Formula, System, Theory, Remark, Result
anatase TiO2 with 4 P_Ti + 1 Ti vacancy per 12 f.u., "lowest-energy configuration found, zero stress, space group P1", r²SCAN+rVV10, not checked against measurements; the anatase cell is partly reconstructed, relative contribution of O orbitals to the VB edge 0.97; Ti character of the CBM 0.92; O character of the CBM 0.08
perovskite BaZrO3 with 1 Sc for Zr and 1 interstitial H in 8 formula units, "lowest arrangement found, stress-free, space group Pm", r²SCAN+rVV10, not checked against measurements, relative contribution of O orbitals to the VB edge 0.99; Zr character of the CBM 0.86; Ba character of the CBM 0.06; O character of the CBM 0.05
rock-salt MgO with 2 Zr and 4 Li on Mg sites in a 16-formula-unit supercell, "stress-free C2/m cell, most stable atomic arrangement found", r²SCAN+rVV10, not checked against measurements, relative contribution of O orbitals to the VB edge 0.96; Zr character of the CBM 0.72; O character of the CBM 0.26
rutile TiO2 supercell (16 formula units) containing 2 interstitial H plus 1 Pb substituting for Ti, "lowest-energy configuration found, zero stress, space group P1", r²SCAN+rVV10, not checked against measurements; the rutile cell can't hold a distortion that may lower it, relative contribution of O orbitals to the VB edge 0.44; relative contribution of Pb orbitals to the VB edge 0.34; relative contribution of Ti orbitals to the VB edge 0.22; Ti character of the CBM 0.94; O character of the CBM 0.05
Ga/V co-substituted anatase TiO2 with 1 Ga and 1 V on the Ti sublattice per 16 f.u., "lowest-energy configuration found, zero stress, space group P1", r²SCAN+rVV10, not checked against measurements, relative contribution of O orbitals to the VB edge 0.97; V character of the CBM 0.55; Ti character of the CBM 0.31; O character of the CBM 0.14
Ca-site-substituted CaTiO3 in the perovskite structure (1 Pb per 8 f.u.), "no residual stress, S.G. Pm", r²SCAN+rVV10, not checked against measurements, relative contribution of O orbitals to the VB edge 0.69; relative contribution of Pb orbitals to the VB edge 0.26; relative contribution of Ti orbitals to the VB edge 0.05; Ti character of the CBM 0.94